Compound & Symmetry & Theory & Result \\
\hline
monoclinic sodium trihydrogen selenite & P2₁/c, No. 14 & r²SCAN shifted to the HSE06 gap & refractive index at long wavelengths 1.72; electronic permittivity 2.97; refractive index at 589 nm 1.75; birefringence at long wavelengths 0.048; birefringence at 589 nm 0.053; Abbe number 41 \\
orthorhombic MgRh₆Ga₅ & Immm, No. 71 & r2SCAN & interband ε2 (3 eV) 13; interband ε2 (5 eV) 5.1 \\
monoclinic SrRu(PO₄)₂ & C2/m, No. 12 & HSE06 & theoretical least direct gap 2.39 eV \\
hexagonal W₂Co₃Si & P6₃/mmc, No. 194 & r2SCAN & states at the Fermi level 0.88 per eV per atom \\
hexagonal Hf₅Ge₃ & P6₃/mcm, No. 193 & r2SCAN & states at the Fermi level per eV per atom of its element (Hf 5d) 0.51; states at the Fermi level per eV per atom of its element (Ge 4s) 0.007; states at the Fermi level per eV per atom of its element (Ge 4p) 0.074 \\
Cr4Mn & I4/m & r2SCAN & energy of formation 0.04 eV per atom \\
tetragonal KPb & I4₁/acd, No. 142 & HSE06 & theoretical band gap 0.76 eV \\
tetragonal MgRhOsO₆ & P4₂nm, No. 102 & r2SCAN & sizes of spin moments (with spin-orbit coupling, Os) 0.36 μB \\
Ba3Gd4O9 & R3 & r2SCAN & effective density of valence states at 300 K 5.6e+20 per cm³; distance to the next valence band of its spin 0.03 eV; distance to the valence top of the other spin 0.04 eV \\
orthorhombic Au₄Sn₃Bi & Cmmm, No. 65 & r2SCAN & interband ε2 (3 eV) 5.2; interband ε2 (5 eV) 3.0 \\
cubic La₁₂GeSi₆ & Im3̄, No. 204 & r2SCAN & energy of formation -0.60 eV per atom \\
orthorhombic YBe₂B₄O₈(BO₃) & Pna2₁, No. 33 & r2SCAN & nearest neighbours (B–O) 1.34 Å; nearest neighbours (Be–O) 1.59 Å; nearest neighbours (Y–O) 2.28 Å \\
monoclinic Y(CN₂)F & P2₁/m, No. 11 & r2SCAN & elastic constant (C44) 51.5 GPa; elastic constant (C55) 49.1 GPa; elastic constant (C66) 46.0 GPa; elastic constant (C15) -55.1 GPa; elastic constant (C25) -9.1 GPa; elastic constant (C35) -39.4 GPa \\
tetragonal Sm₂Re₃Si₅ & P4/mnc, No. 128 & r2SCAN & electrons per atom (filled shells, Sm 5d) 2.4; band centre from the Fermi level (filled shells, Sm 5d) -2.93 eV; electrons per atom (filled shells, Re 5d) 6.2; band centre from the Fermi level (filled shells, Re 5d) -2.73 eV; electrons per atom (filled shells, Si 3p) 2.7; band centre from the Fermi level (filled shells, Si 3p) -3.96 eV \\
Ta3V7Si6 & P-62m & r2SCAN & theoretical band gap 0.00 eV \\
1T-hafnium(IV) selenide & P3̄m1, No. 164 & r²SCAN+rVV10 & mean Bader basin volume (Hf) 13.0 Å³; mean Bader basin volume (Se) 31.3 Å³ \\
hexagonal Ca₂PdGa₃ & P6₃/mmc, No. 194 & r2SCAN & interband ε2 (3 eV) 12; interband ε2 (5 eV) 6.9 \\
NaSeH & R3m & r2SCAN & elastic constant (C11) 29.3 GPa; elastic constant (C12) 21.1 GPa; elastic constant (C13) 10.6 GPa; elastic constant (C33) 36.9 GPa; elastic constant (C44) 12.9 GPa; elastic constant (C14) -2.4 GPa \\
cubic Hf₃ZrCN₃ & Pm3̄m, No. 221 & r2SCAN & bulk modulus 270 GPa \\
monoclinic MgNiF₅ & C2/c, No. 15 & r²SCAN+U & net moment 0.00 μB per atom \\
monoclinic CoMnFe(PO₄)₃ & Pm, No. 6 & r²SCAN+U & mean Bader basin volume (Co) 8.1 Å³; mean Bader basin volume (Mn) 8.3 Å³; mean Bader basin volume (Fe) 7.9 Å³; mean Bader basin volume (P) 2.7 Å³; mean Bader basin volume (O) 14.3 Å³ \\
rhombohedral Sc₃Ge₂ & R3̄, No. 148 & r2SCAN & mean interband ε2 from 800 to 2500 nm 24 \\
monoclinic Pd₃Pt₂Sb₂ & C2/m, No. 12 & r2SCAN & unscreened plasma energy of free electrons 4.93 eV; least unscreened plasma energy over polarisations 3.98 eV; lowest plasmon 13.98 eV; plasmonic quality −ε1/ε2 at 633 nm 0.23; sunlight absorbed by an opaque piece 39 %; daylight through a 10 nm film 26 % \\
orthorhombic MgCu₃Au₄ & Pmma, No. 51 & r2SCAN & mean Bader charge (Mg) 1.64 e; mean Bader charge (Cu) 0.29 e; mean Bader charge (Au) -0.63 e \\